DFT results

Task: estimate the r2SCAN on r2SCAN+rVV10 geometries result for a C atom (bonded to N and 3 C; one of 2 alike) of intact adsorbed W(NtBu)2(NMe2)2 on clean c-TaN(100) with a distorted structure (adsorbate coverage of 0.65 per nm²) (remark: the thin slab distorts; the surface is metastable, as it has a lower form; at best metastable, as a reacted form is lower; a bond of the surface opens).
Answer: C Bader charge (ground state) 0.50 e and spread of the C 1s initial-state shifts across like atoms (highest minus lowest) 0.34 eV